diarsenic trisulfide (C2/m, no. 12) | r2SCAN + spin-orbit coupling | band gap E_g including spin-orbit coupling (r2SCAN): 0.98 eV; vs expt.: As2S3 (phase not stated): band gap = 2.5 eV (single crystal, indirect, optical absorption)
CaYPtZn (Amm2, no. 38) | r²SCAN | reflectance at 450 nm: 50 % | reflectance at 550 nm: 60 % | reflectance at 633 nm: 65 % | reflectance at 650 nm: 65 %